Crystal; Space group; Case; Functional; Remark; Result
free-standing fluorite (Fm-3m) CeO₂(100) slab with 6 cation layers; -; clean slab with optimized in-plane lattice vectors, areas as cleaved; LDA on r2SCAN+rVV10 geometries; not checked against measurements; "surface energy (mean of both faces) 1.7 J m-2; energy relative to bulk cubic fluorite (Fm-3m) 533.6 meV per cation; abs. face-to-face vacuum-level offset 0.00 eV"
α-cristobalite SiO₂(101) at a single-silanol coverage of 4.9 groups/nm²; -; "etch step (*O)3SiF + HF(g) + H2O(g) → (*O)2SiF2 + *OH + H2O(g) (HF breaking the Si-O back bond, with H2O as the proton's relay; biaxially strained by -2%), lateral cell size: 1.57 nm²"; r2SCAN+rVV10; "this method missed its lab check on barriers; a better way to the gas may need less"; ΔE_overall (maximum of later-state minus earlier-state energy, incl. desorption) 1.56 eV
rutile titanium dioxide; P4₂/mnm, No. 136; Pt_Ti defect, charge +2, spin 1, about C1 symmetry, nucleus: O with 3 Ti at 1.92 to 1.99 Å, 2.77 Å from the atom with the most spin, mean of 2 alike; PBEsol on HSE06 geometries; -; "isotropic ¹⁷O HFCC -0.77 MHz; anisotropic part b of the ¹⁷O hyperfine interaction (A∥ = a_iso + 2b) -1.85 MHz; spin-up minus spin-down electron count in the atom's Voronoi cell 0.022 electrons"
Ge(100)-(2×1), with one OH and one H on each dimer, and every OH on the same side of the row; -; "band of the Hf-N stretch of N bonded to two C and Hf (mixed with the rock of CH3 bonded to C; the highest in wavenumber of 3 such; one mode per cell) at the reacting site after the step O-H* + Hf(NEtMe)4 → O-Hf(NEtMe)3* + HNEtMe, 1.3 nm² cell"; rev-vdW-DF2; the product may have lower forms; mean bond length ⟨r⟩ of the stretching bonds 2.022 Å
gas-phase ion-pair formation e⁻ + Pt(OH)(acac) → Pt(OH)⁺ + acac⁻ + e⁻; -; acac: acetylacetonato; B2GP-PLYP-D3(BJ)//ωB97X-D3(BJ); not checked against measurements; thermochemical onset at 0 K 10.04 eV
SiH₃CH₃(ads) → SiH₂CH₃(ads) + H(ads) on Si-terminated Mo₃Si(110), N(CH₃)₂-precovered at 3.7 nm⁻²; -; periodic surface cell of 1.35 square nanometres; rev-vdW-DF2; "not checked against measurements; the layer rearranges into a higher form than its reference, and a lower one may exist; the search may have missed a lower arrangement of the layer"; surface reaction energy ΔE, each adsorbate in its own cell 0.02 eV
clean Co(0001); -; reaction SiHMe3 → SiMe3* + H* (dissociative adsorption), 0.84 nm² simulation cell; RPBE//r2SCAN+rVV10; not checked against measurements; "reaction energy with the separated reactants as the zero of energy, to the product -0.11 eV; ΔE_rxn from the separated reactants to the product, at the most favourable site found -0.21 eV"
subsurface interstitial C under the N-terminated ε-TaN(10-11) surface; -; 1.2 C atoms/nm², most stable site up to 2.15 Å deep; rev-vdW-DF2; "this method missed its lab check on pure metals; a host atom moved far off its site; metastable, as a structure with a displaced host atom lies lower"; "ΔE_abs of C vs. gas-phase CH₄ − 2 H₂ (negative = exothermic) 2.44 eV; relative energy (on-surface carbon taken as zero) 0.66 eV"
hexagonal La2O3; P-3m1; Cu on La's site, net spin 0 μB at charge 0 and 1 μB at charge -1; r2SCAN; "it has rearranged away from the named sites; such energies were too low in their lab check"; "Eem^vert (e⁻ capture, initial q = 0) 1.86 eV; vertical excitation energy from the defect level to the CBM, initial charge state -1 4.00 eV"
ferroelectric orthorhombic hafnium oxide; -; Y_Hf defect, charge +1, spin 1, about C1 symmetry, nucleus: Y with 7 O at 2.14 to 2.41 Å, part of the defect, 4.63 Å from the atom with the most spin; HSE06; "a lower, rearranged state exists; the defect's images may have set the spin's place; the electron may be partly the host's own; the isotropic part lacks core polarization"; "⁸⁹Y Fermi contact coupling a_iso -1.03 MHz; A_dip(⁸⁹Y) (A∥ = A_iso + 2A_dip) -0.65 MHz"
alpha-Al2O3; R-3c; Hf on Al's site next to La on Al's site, charge 0, spin 1/2, about C3 symmetry, nucleus: O with 4 Al at 1.85 to 1.99 Å, 3.49 Å from the atom with the most spin, mean of 3 alike; HSE06; -; "¹⁷O HFC principal value Aii (lowest in magnitude) -1.16 MHz; ¹⁷O A-tensor eigenvalue of intermediate magnitude -1.22 MHz; oxygen-17 hyperfine interaction tensor eigenvalue farthest from zero -2.24 MHz; core correction A1c to the ¹⁷O Fermi-contact hyperfine coupling 0.09 MHz"
HfZrO4; Pc; Ga on Hf's site next to Ti on Hf's site, polar orthorhombic phase, Hf and Zr in alternate (001) planes, charge 0, spin 1/2, about C1 symmetry, nucleus: Zr with 7 O at 2.03 to 2.25 Å, 2.18 Å from the atom with the most spin; PBEsol on HSE06 geometries; "hardly checked against measurements for such a metal; a lower, rearranged state exists; the isotropic part lacks core polarization"; axial hyperfine parameter b of ⁹¹Zr (defined by A∥ = a + 2b) -0.42 MHz
monoclinic IGZO; P2/m, No. 10; V_In–N_O, Ga and Zn ordered in rows, charge +1, spin 1/2, on the In site with 6 O at a mean 2.19 Å and the O site with 1 Ga and 3 In at a mean 2.15 Å, about C1 symmetry, nucleus: N with 2 O at 1.37 to 1.38 Å, part of the defect and with the most spin; r2SCAN on HSE06 geometries; in a test radical the isotropic part was over 25% off the all-electron value; "isotropic ¹⁴N hfcc 64.2 MHz; ¹⁴N anisotropic hyperfine constant b (A∥ = a + 2b) 43.7 MHz"
baddeleyite (zirconia); -; V_O–Ta_Zr, charge -3, on the O site with 3 Zr at 2.05 to 2.16 Å, atom: Ta with 4 O at 2.03 to 2.17 Å and 2 Zr at 2.77 to 2.83 Å, part of the defect; PBEsol ΔSCF on r2SCAN geometries; "such values missed their lab check, which had only other elements; the frozen core may make Ta's shifts 10 to 20% too large; less sure, as charge may have moved towards the hole"; Ta 4f core-level shift with respect to Ta_Zr in the +1 charge state -4.46 eV
beta-Ga2O3; C2/m; C on O's site next to interstitial Ga, in its lowest form at each charge; HSE06; not checked against measurements; "lowest principal value of the elastic dipole tensor for q = +3, EF = E_VBM (positive = expansive) 15.1 eV; median eigenvalue of Pij for q = +3 and EF = Ev (positive = lattice expansion) 25.7 eV; most positive principal value of the elastic dipole tensor for charge state +3, Fermi level pinned at the VBM (positive for an expansive defect) 28.8 eV"
the reaction Hf(CH3)* → Hf* + CH3* on Hf/N-terminated HfN(100); -; -; rev-vdW-DF2; this method missed its lab check; activation energy from the adsorbed reactant 1.11 eV
*CH₃CH₂OH → *CH₂CH₂OH + *H on CH₂CHCH₂*-precovered Rh(111), 3.0 CH₂CHCH₂* nm⁻²; -; periodic surface cell of 1.01 square nanometres; r2SCAN+rVV10//rev-vdW-DF2; "the same calculation in rev-vdW-DF2 missed its lab check on clean surfaces' barriers; the slab's lower magnetic state isn't used; it binds differently on the clean surface"; ΔEa,app (covered − clean), with gas-phase reference states 0.40 eV
α-gallium nitride; -; P_N–As_N, charge +1, C1 symmetry, local vibrational mode: the 2nd highest of 3, in a phonon gap; PBEsol at r2SCAN's lattice; its lab check passed, but had no case like this; harmonic vibrational frequency 456 cm-1
a 2-atom Ir cluster on Si(100)-(2×1), with one Cl on each dimer atom; -; lowest form found, including any reaction with the surface; r2SCAN+rVV10; "this method missed its lab check; an atom lies within the surface; the lowest form lies wholly beneath the top layer; it reacts with the surface, and a lower structure may well be missing"; "average adatom–adatom binding energy per atom of the cluster, isolated-adatom reference (positive = attractive) 0.75 eV; E_form per atom (vs. bulk metal) 0.90 eV"
O monomer on Ta(100); -; -; transition-state theory on r2SCAN+rVV10; this method missed its lab check on barriers; "hop frequency per pathway in the easiest direction at 25 °C 350000 s⁻¹; hop frequency per pathway in the easiest direction at 100 °C 8.8e+06 s⁻¹; hop frequency per pathway in the easiest direction at 250 °C 3.5e+08 s⁻¹; hop frequency per pathway in the easiest direction at 400 °C 2.6e+09 s⁻¹"
α-quartz germanium dioxide; P3₁21, No. 152; Hᵢ–Al_Ge, charge +1, spin 1/2, about C1 symmetry, nucleus: O with 1 Al at 1.70 Å and 1 Ge at 1.73 Å, 2.7 Å from the atom with the most spin; r2SCAN on HSE06 geometries; HSE06, which gave the structure, may spread the hole too far; "¹⁷O quadrupole coupling constant -4.75 MHz; spin-up minus spin-down electron count in the atom's Voronoi cell 0.170 electrons"
AlN(0001) with three F for every four top Al atoms; -; recoil ejection of F from the surface, single recoil event of 8.022 eV, outermost F knocked outward at 0° to the surface normal, 1 F-Al bond to the substrate, 1.00 nm² supercell at 0 K; r2SCAN molecular dynamics; the fragment may still share charge with the slab where its flight was stopped; "E_kin,⊥ of the F atom at 6.18 fs 6.48 eV; E_kin,⊥ of the F atom at 13.32 fs 4.62 eV; E_kin,⊥ of the F atom at 20.29 fs 3.46 eV; E_kin,⊥ of the F atom at 30.09 fs 2.46 eV; E_kin,⊥ of the F atom at 41.41 fs 1.97 eV"
In-Ga-Zn oxide (amorphous, 1:4:1 metal atomic ratio); -; "O atom (bonded to 1 In and 3 Ga; 2.77 Å from the defect) at an O vacancy holding two H (charge 0; as two H on metals; the missing O was bonded to 3 Ga and 1 Zn; nearest metals Ga at 1.7 Å, Ga at 2.0 Å, Ga at 2.4 Å, Zn at 2.7 Å and Ga at 3.5 Å)"; LAK on r2SCAN geometries; "such values missed their lab check; a learned potential made the glass"; ¹⁷O NMR quadrupolar coupling parameter C_Q 3.22 MHz
the reaction MoOF4* → MoOF3* + F* on Mo(110) precovered with 23.2 B per nm²; -; 1.12 nm² cell; RPBE//rev-vdW-DF2; "DFT didn't follow the whole path; it binds differently on the clean surface"; ΔEa,app (covered − clean), with gas-phase reference states 1.90 eV
isolated Cl atom adsorbed on the bare (10-10) facet of wurtzite ZnO; -; -; r2SCAN+rVV10; may depend on the cell and k-mesh; "shortest distance to an Zn atom at the most stable adsorption site 2.36 Å; perpendicular height over the clean surface's highest atom, in the most favorable site 1.81 Å; Bader charge in the ground-state adsorption site -0.62 e; adatom spin moment magnitude (Hirshfeld) at the preferred adsorption site 0.00 μ_B"
zinc blende ZnO with Na on 16.7% of the cation sites and Ga on 16.7% of the cation sites; -; stress-free, one quasi-random Zn32Na8Ga8O48 cell; r2SCAN+rVV10; not checked against measurements; relative energy (wurtzite phase = 0) 2.9 meV per formula unit
the reaction AlH(N(CH3)2)* → Al(N(CH3)2)* + H* on Al/Cu-terminated η2-CuAl(001) (axes b < c < a); -; -; harmonic transition-state theory on rev-vdW-DF2; this method missed its lab check on barriers; "decadic logarithm of the forward rate coefficient in s⁻¹ at 200 °C 5.2; decadic logarithm of the forward rate coefficient in s⁻¹ at 300 °C 6.6; decadic logarithm of the forward rate coefficient in s⁻¹ at 400 °C 7.6; 300 °C reverse rate constant per site at unit coverages, log10(k/s⁻¹) 8.8"
the product complex of the gas-phase ligand exchange Sn(N(CH3)2)4 + Al(CH3)3 → Sn(N(CH3)2)3(CH3) + Al(N(CH3)2)(CH3)2; -; singlet; r2SCAN-D4//ωB97X-D3(BJ); not checked against measurements; H_rel (298 K, separated reactants as zero) -209.7 kJ mol⁻¹
Si₃N₄ (amorphous, 4.3 NH₂ + 4.3 NH per nm²); -; "C atom (bonded to H, 2 C and Zr; one of 5 alike) of intact adsorbed ZrCp(NMe2)3, at a coverage of 0.86/nm²"; HSE06 ΔSCF on r2SCAN+rVV10 geometries; "not checked against measurements; one small patch, and a learned potential made the glass; the surface is metastable, as it has a lower form; partly dissociated, with a bond stretched by over 18%; a bond of the surface opens"; C 1s XPS binding-energy shift vs. the C with H, 2 C and Zr neighbors in gas-phase CpZr(NMe2)3 -0.28 eV
near-interface V_O, SiO₂ on Si-strained Si₀.₇₅Ge₀.₂₅(110); -; interface 1, depth 0.7 Å into a-SiO₂, 2 silicon neighbors; TASK; "one site in one model; shallow levels aren't counted"; equilibrium defect charge state across the full band gap of Si₀.₇₅Ge₀.₂₅ 0.00 e
Ag at the (20-21)[1-210] symmetric tilt grain boundary in hcp Ru; -; one solute atom per 0.72 nm²; r2SCAN; "only its sign was checked against measurements; the host has moments that may be an artifact"; "effect of solute on work of separation, per solute atom, Rice-Wang (positive = cohesion-enhancing, negative = embrittling), ground-state solute site on either fracture surface -1.20 eV; change in work of separation per unit area (solute at its most stable site on either fracture surface) -0.27 J m-2"
BAs (space group F-43m) doped with Mg to 2.3×10²¹ cm⁻³ (6.25% substitution of B); -; neutral dopants in a periodic supercell, undoped r2SCAN lattice parameters, without SOC; r2SCAN; "not checked against measurements; the Fermi level is uncertain"; "penetration of the Fermi level into the valence band 0.474 eV; EC − EF 1.587 eV"